Computed values

Rh on Hf's site in monoclinic HfO2 in P21/c (charge 0, spin 1/2, about C1 symmetry, nucleus: Hf with 7 O at 2.04 to 2.25 Å, 3.85 Å from the atom with the most spin) was studied in HSE06, where its Voronoi spin population of the atom equals 0.004 electrons and its d-orbital spin population in the atom's PAW sphere equals 0.003 electrons.